HSEsol gives Ca2 Ni2 Zn1 (Immm) (-0.8% (100) biaxial strain) (remark: without LO-TO splitting) a highest zone-center phonon of 218 cm-1.
HSE06 hybrid DFT gives CaPdZnGa (R3m) (remark: doubtful: it includes the strain energy of another functional's geometry) a formation energy of -0.60 eV/atom.
DFT (PBEsol) predicts that Cd1 Mg3 S3 Te1 (R3m) (ε = +1% along [11-20], all other strain components zero) (remark: without LO-TO splitting) has a highest zone-center phonon of 313 cm-1.
r2SCAN meta-GGA predicts that Ac1 O6 Sc1 Te1 (P312) has a lowest optical phonon at the zone centre (negative if imaginary) of 94.02 cm⁻¹, a mean electronic relative permittivity of 3.608, a long-wavelength refractive index (mean over directions) of 1.899 and a birefringence (extraordinary less ordinary index) of -0.097.